Computed values

atomic H adsorbed on bare anatase TiO2(101), surface concentration 0.86E14 cm-2 by r²SCAN+rVV10 (remark: a self-trapped state could be lower; the gap nearly closes, so it's sensitive to the cell and method) → shortest H_ads–O_surf bond distance 0.97 Å
atomic H adsorbed on hydroxylated monoclinic HfO2(001), with 7.6 bridging OH per nm², surface concentration 0.95E14 cm-2 by r²SCAN+rVV10 → shortest H_ads–O_surf bond distance 0.96 Å
H* on a-Al2O3, OH density 7.2 nm⁻², surface concentration 0.90E14 cm-2 by r²SCAN+rVV10 (remark: a self-trapped state could be lower; one small patch, and a learned potential made the glass; the surface is metastable, as it has a lower form; a bond of the surface opens) → shortest H_ads–O_surf bond distance 0.98 Å
HCl adsorbed on GaN(10-10) carrying a single OH on every top-layer Ga and a single H on every top-layer N, coverage 1.01 per nm², reacted: split into Cl (unbound) and H (on O), 1 Cl-H bond opened by r²SCAN+rVV10 → shortest H_ads–O_surf bond distance 1.03 Å, shortest O-H···Cl hydrogen bond length, from surface H to acceptor Cl 1.84 Å
adsorbed H atom on the bare (110) surface of IrO2, surface concentration 0.83E14 cm-2 by r²SCAN+rVV10 (remark: the thin slab distorts) → shortest H_ads–O_surf bond distance 0.96 Å
atomic H on AlN(0001) with three OH and one H2O per four top Al atoms, surface concentration 1.00E14 cm-2 by r²SCAN+rVV10 (remark: the program warned about an electronic state; a self-trapped state could be lower; the gap nearly closes, so it's sensitive to the cell and method; the slab has an unscreened polarization field; the surface is metastable, as it has a lower form; a bond of the surface opens) → shortest H_ads–O_surf bond distance 0.96 Å
atomic H adsorbed on fluorinated monoclinic ZrO2(001), with 7.5 bridging F per nm², surface concentration 0.93E14 cm-2 by r²SCAN+rVV10 → shortest H_ads–O_surf bond distance 0.96 Å
atomic H adsorbed on TiN(111), with a full layer of O in the places of the next N, coverage 1.08 per nm² by vdW-DF2 (remark: an idealized termination) → shortest H_ads–O_surf bond distance 0.97 Å